Computed values

| crystal | system | method | remark | total mass-weighted distortion ΔQ (+3/+2) [amu^½ Å] | largest atom displacement on changing charge state, +3/+2 [angstrom] |
|---|---|---|---|---|---|
| ferroelectric orthorhombic HfO2 | C_O center, O site with 4 Hf ligands, mean bond length 2.18 Å, net spin moment 1 μB when the charge is +3 and 0 μB when it is +2 | HISS | it has rearranged away from the named sites | 2.93 | 0.16 |